{"formula": "TaNi6Be (111)", "sg": "Fm-3m", "xc": "r²SCAN", "E_surf [J/m2]": 2.33}
{"formula": "Sr7CrTa4V4O24", "sg": "Pc", "xc": "r2SCAN+U", "calculated density [g/cm^3]": 6.56, "decomposition energy (negative if stable) [meV atom⁻¹]": 35}
{"formula": "Ti6Ge5", "sg": "Ibam", "xc": "r²SCAN", "calculated density [g/cm^3]": 6.19, "E_coh per atom [eV atom⁻¹]": 5.03, "N(EF) [per eV per atom]": 0.853}
{"formula": "WONH", "sg": "P3m1", "case": "hydrogen vacancy defect", "xc": "a hydrogen-like model (on r2SCAN+rVV10's band mass)", "remark": "a hydrogen-like estimate", "acceptor energy level EA measured from the top of the valence band [eV]": 0.15, "trap depth of the deepest defect level, relative to the nearest band edge [eV]": 0.15}